First-principles data

Crystal & Symmetry & Functional & Magnetic moment [μB per atom] \\
\hline
Tl2NiSnTe4 & I-42m & PBEsol & 0.07 \\